DFT results

formula  theory  Vickers hardness (empirical estimate) [GPa]  longitudinal speed of sound in a polycrystal [km/s]  transverse speed of sound in a polycrystal [km/s]  elastic Debye temperature [K]  expt.
zinc-blende AlP  GFN1-xTB (tight binding)  5.718  7.319  4.114  490.1  microindentation hardness = 5.5 GPa, Debye temperature = 687 K (300 K)